Mg₂Pt₂Ga (space group C2/c, monoclinic) by r²SCAN => density 9.67 g/cm³, energy above competing phases 31 meV/atom, cohesive energy 4.32 eV/atom, states at Fermi level 0.23 per eV per atom
YTlSn (space group I4₁/amd, tetragonal) by r2SCAN+rVV10 => density 8.81 g/cm³, energy above competing phases 25 meV/atom, cohesive energy 3.96 eV/atom, states at Fermi level 0.40 per eV per atom